Computed values

At the r²SCAN level, rock-salt AgBr (Fm-3m) shows an elastic stiffness constant C11 of 66.1 GPa, an elastic stiffness constant C12 of 35.0 GPa and an elastic stiffness constant C44 of 7.5 GPa. Measurements on it find a C11 of 56.1 GPa (NaCl type, single crystal, 300 K, adiabatic), a C12 of 33 GPa (single crystal, 293 K, ultrasonic) and a C44 of 7.25 GPa (single crystal).
At the r²SCAN level, hexagonal ZrPd₂Zn₃ (P6/mmm) shows an elastic stiffness constant C11 of 216 GPa, an elastic stiffness constant C12 of 112 GPa, an elastic stiffness constant C13 of 96.9 GPa, an elastic stiffness constant C33 of 251 GPa and an elastic stiffness constant C44 of 51.2 GPa.
At the r²SCAN level, monoclinic Sc₄Sb₂TeSe (P2/m) shows an elastic stiffness constant C11 of 125 GPa, an elastic stiffness constant C12 of 37.1 GPa, an elastic stiffness constant C13 of 50.5 GPa, an elastic stiffness constant C22 of 125 GPa, an elastic stiffness constant C23 of 50.9 GPa and an elastic stiffness constant C33 of 113 GPa.
At the r²SCAN level, rhombohedral Ba₂SrU₃N₈ (R3m) shows an elastic stiffness constant C11 of 192 GPa, an elastic stiffness constant C12 of 106 GPa, an elastic stiffness constant C13 of 30.2 GPa, an elastic stiffness constant C33 of 97.0 GPa, an elastic stiffness constant C44 of 21.8 GPa and an elastic stiffness constant C14 of 13.3 GPa.
At the r²SCAN+U level, Fe2OF2 (C2/c) shows an elastic stiffness constant C11 of 169 GPa, an elastic stiffness constant C12 of 115 GPa, an elastic stiffness constant C13 of 97.9 GPa, an elastic stiffness constant C22 of 168 GPa, an elastic stiffness constant C23 of 91.7 GPa and an elastic stiffness constant C33 of 131 GPa.
According to r²SCAN, orthorhombic Sr₃Rh₄Sb₄ (Immm) has an elastic stiffness constant C11 of 140 GPa, an elastic stiffness constant C12 of 41.6 GPa, an elastic stiffness constant C13 of 94.1 GPa, an elastic stiffness constant C22 of 88.0 GPa, an elastic stiffness constant C23 of 54.7 GPa and an elastic stiffness constant C33 of 144 GPa.
According to r²SCAN+U, monoclinic U₂(C₂O₄)F₆·2H₂O (C2/c) has an elastic stiffness constant C11 of 120 GPa, an elastic stiffness constant C12 of 42.4 GPa, an elastic stiffness constant C13 of 38.3 GPa, an elastic stiffness constant C22 of 63.7 GPa, an elastic stiffness constant C23 of 47.7 GPa and an elastic stiffness constant C33 of 140 GPa.
According to r²SCAN, rhombohedral Ca₂Au₃Sn₂ (R3̄m) has an elastic stiffness constant C11 of 124 GPa, an elastic stiffness constant C12 of 64.6 GPa, an elastic stiffness constant C13 of 38.3 GPa, an elastic stiffness constant C33 of 84.5 GPa, an elastic stiffness constant C44 of 21.0 GPa and an elastic stiffness constant C14 of -4.1 GPa.
At the r²SCAN+rVV10 level, BaAg2SiSe3S (P1) shows an elastic stiffness constant C11 of 69.1 GPa, an elastic stiffness constant C12 of 35.6 GPa, an elastic stiffness constant C13 of 33.1 GPa, an elastic stiffness constant C22 of 62.0 GPa, an elastic stiffness constant C23 of 35.0 GPa and an elastic stiffness constant C33 of 88.4 GPa.
According to r²SCAN, cubic MgMnNi₄ (F4̄3m) has an elastic stiffness constant C11 of 233 GPa, an elastic stiffness constant C12 of 110 GPa and an elastic stiffness constant C44 of 89.9 GPa.
At the r²SCAN level, monoclinic K₃VO₂S₂ (P2₁/c) shows an elastic stiffness constant C11 of 34.2 GPa, an elastic stiffness constant C12 of 14.7 GPa, an elastic stiffness constant C13 of 10.6 GPa, an elastic stiffness constant C22 of 52.1 GPa, an elastic stiffness constant C23 of 14.4 GPa and an elastic stiffness constant C33 of 41.1 GPa.
According to r²SCAN+rVV10, orthorhombic AlBS₃ (Cmc2₁) has an elastic stiffness constant C44 of 8.2 GPa, an elastic stiffness constant C55 of 68.1 GPa and an elastic stiffness constant C66 of 16.4 GPa.
At the r²SCAN+rVV10 level, monoclinic Ba₂LaAl₂P₄ (C2/m) shows an elastic stiffness constant C44 of 18.7 GPa, an elastic stiffness constant C55 of 24.7 GPa, an elastic stiffness constant C66 of 40.0 GPa, an elastic stiffness constant C15 of 1.8 GPa, an elastic stiffness constant C25 of 3.0 GPa and an elastic stiffness constant C35 of 4.9 GPa.
According to r²SCAN+rVV10, triclinic C₃H₉AsN₆O₄ (P1̄) has an elastic stiffness constant C45 of 3.1 GPa, an elastic stiffness constant C46 of 4.5 GPa and an elastic stiffness constant C56 of -5.9 GPa.
At the r²SCAN level, orthorhombic Mn₂Pt₃Cu₃ (Pmmm) shows an elastic stiffness constant C44 of 104 GPa, an elastic stiffness constant C55 of 93.7 GPa and an elastic stiffness constant C66 of 101 GPa.
According to r²SCAN+rVV10, orthorhombic Ca₃SnSe₄ (Cmmm) has an elastic stiffness constant C44 of 23.4 GPa, an elastic stiffness constant C55 of 54.1 GPa and an elastic stiffness constant C66 of 23.7 GPa.
At the r²SCAN+U level, Rb4Fe2O5 (C2/c) shows an elastic stiffness constant C11 of 54.8 GPa, an elastic stiffness constant C12 of 24.4 GPa, an elastic stiffness constant C13 of 40.6 GPa, an elastic stiffness constant C22 of 71.6 GPa, an elastic stiffness constant C23 of 21.0 GPa and an elastic stiffness constant C33 of 55.2 GPa.
At the r²SCAN level, monoclinic Ti₆P₂O (C2/m) shows an elastic stiffness constant C11 of 254 GPa, an elastic stiffness constant C12 of 118 GPa, an elastic stiffness constant C13 of 109 GPa, an elastic stiffness constant C22 of 270 GPa, an elastic stiffness constant C23 of 123 GPa and an elastic stiffness constant C33 of 309 GPa.
According to r²SCAN, tetragonal Ca₂Rh₃PtSn₄ (P4̄m2) has an elastic stiffness constant C11 of 118 GPa, an elastic stiffness constant C12 of 85.8 GPa, an elastic stiffness constant C13 of 102 GPa, an elastic stiffness constant C33 of 149 GPa, an elastic stiffness constant C44 of 26.5 GPa and an elastic stiffness constant C66 of 30.3 GPa.
At the r²SCAN level, tetragonal Ni₈Te (I4/mmm) shows an elastic stiffness constant C11 of 305 GPa, an elastic stiffness constant C12 of 104 GPa, an elastic stiffness constant C13 of 151 GPa, an elastic stiffness constant C33 of 273 GPa, an elastic stiffness constant C44 of 99.5 GPa and an elastic stiffness constant C66 of 47.4 GPa.
At the r²SCAN+rVV10 level, orthorhombic cesium bromodiiodide (CsI₂Br) (Pnma) shows an elastic stiffness constant C44 of 6.1 GPa, an elastic stiffness constant C55 of 9.1 GPa and an elastic stiffness constant C66 of 5.8 GPa.
According to r²SCAN, SrPd2Sn2 (C2/m) has an elastic stiffness constant C46 of -8.3 GPa.
According to r²SCAN, CaLaMg2Sn2 (P-3m1) has an elastic stiffness constant C11 of 108 GPa, an elastic stiffness constant C12 of 28.8 GPa, an elastic stiffness constant C13 of 29.5 GPa, an elastic stiffness constant C33 of 65.0 GPa, an elastic stiffness constant C44 of 45.6 GPa and an elastic stiffness constant C14 of -7.6 GPa.
According to r²SCAN, Ti2Ga (P63/mmc) has an elastic stiffness constant C11 of 230 GPa, an elastic stiffness constant C12 of 102 GPa, an elastic stiffness constant C13 of 50.3 GPa, an elastic stiffness constant C33 of 214 GPa and an elastic stiffness constant C44 of 69.6 GPa.